First-principles data

Task: estimate the DFT (PBE) result for a neutral W vacancy in TaW2Si6 [Fmmm] (27-atom cell).
Answer: average outward relaxation of the first-neighbor shell around the defect -0.034 Å and largest displacement of a host atom 0.058 Å

Task: estimate the DFT (PBE) result for a neutral Sn-on-Se antisite in SnCdSeTe [R3m] (28-atom cell).
Answer: average outward relaxation of the first-neighbor shell around the defect 0.048 Å and largest displacement of a host atom 0.158 Å

Q: What does DFT (PBEsol) give for a neutral Zn vacancy (site 4 of 5) in Zn5S3Se2 [Cm] (30-atom cell)?
A: The average outward relaxation of the first-neighbor shell around the defect is -0.073 Å and the largest displacement of a host atom is 0.226 Å.

Q: What does DFT (PBEsol) give for a neutral O vacancy (next to 3 Mg and 3 Zn) in Mg2ZnO3 [P-3m1] (24-atom cell)?
A: The average outward relaxation of the first-neighbor shell around the defect is -0.041 Å and the largest displacement of a host atom is 0.142 Å.

Task: estimate the r2SCAN meta-GGA result for a neutral silver vacancy (site 4 of 5) in orthorhombic Ag11CuSn4 [Fmm2] (32-atom cell).
Answer: average outward relaxation of the first-neighbor shell around the defect -0.035 Å and largest displacement of a host atom 0.059 Å

Task: estimate the r2SCAN meta-GGA result for a neutral antimony vacancy in tetragonal double perovskite Sr2GaSbO6 (40-atom cell).
Answer: average outward relaxation of the first-neighbor shell around the defect 0.072 Å and largest displacement of a host atom 0.181 Å

Q: What does DFT (PBEsol) give for a neutral selenium vacancy (site 1 of 2) in hexagonal NaPt2Se3 [P6_3mc] (24-atom cell)?
A: The average outward relaxation of the first-neighbor shell around the defect is -0.178 Å and the largest displacement of a host atom is 0.488 Å.

Q: What does DFT (PBEsol) give for a neutral N vacancy (next to 6 Sc) in ScInN2 [P-3m1] (36-atom cell)?
A: The average outward relaxation of the first-neighbor shell around the defect is 0.103 Å and the largest displacement of a host atom is 0.107 Å.

Task: estimate the PBE+D3(BJ) result for neutral selenium on the sulfur site (site 2 of 3) in trigonal W2S3Se [P3m1] (24-atom cell).
Answer: average outward relaxation of the first-neighbor shell around the defect 0.024 Å and largest displacement of a host atom 0.025 Å

Q: What does DFT (PBEsol) give for a neutral lead vacancy (site 2 of 2) in rhombohedral Pb2SnTiO6 [R3m] (30-atom cell)?
A: The average outward relaxation of the first-neighbor shell around the defect is 0.161 Å and the largest displacement of a host atom is 0.200 Å.

Q: What does PBE+D3(BJ) give for a neutral selenium vacancy in trigonal TiSSe [P-3m1] (24-atom cell)?
A: The average outward relaxation of the first-neighbor shell around the defect is 0.091 Å and the largest displacement of a host atom is 0.092 Å.

Task: estimate the DFT (PBE) result for a neutral hafnium vacancy (next to 2 C and 4 N) in tetragonal Hf3ZrCN3 [I4mm] (32-atom cell).
Answer: average outward relaxation of the first-neighbor shell around the defect 0.092 Å and largest displacement of a host atom 0.136 Å

Task: estimate the DFT (PBEsol) result for neutral arsenic on the copper site in tetragonal ZrCuSiAs [P4/nmm] (32-atom cell).
Answer: average outward relaxation of the first-neighbor shell around the defect 0.100 Å and largest displacement of a host atom 0.216 Å

Task: estimate the DFT (PBE) result for a neutral Hf vacancy in BaHfAl4 [R3m] (under +1% of biaxial strain in the (111) plane, 24-atom cell).
Answer: average outward relaxation of the first-neighbor shell around the defect 0.047 Å and largest displacement of a host atom 0.377 Å

Q: What does DFT (PBE) give for a neutral magnesium vacancy in rhombohedral MgZnGe2O6 [R3] (40-atom cell)?
A: The average outward relaxation of the first-neighbor shell around the defect is 0.082 Å and the largest displacement of a host atom is 0.188 Å.

Q: What does r²SCAN+rVV10 give for a neutral Se vacancy (site 3 of 4) in Sn3PtSe8 [P-3m1] (36-atom cell)?
A: The average outward relaxation of the first-neighbor shell around the defect is 0.007 Å and the largest displacement of a host atom is 0.116 Å.